{"compound": "O vacancy with extra NH, near the a-HfO2/a-In2O3 interface", "system": "within non-crystalline HfO2, 0.0 Å from interface no. 1", "method": "HISS", "remark": "one site in one model; a metastable level in HSE06; the glass itself may hold the carrier; the passivant doesn't stay bonded at the defect; includes a wider rearrangement of the stack; its depth differs with its charge; the same calculation in HSE06 missed its lab check", "thermodynamic charge-state transition energy (+3/+2) measured from the valence band top of amorphous In2O3 [eV]": 2.73}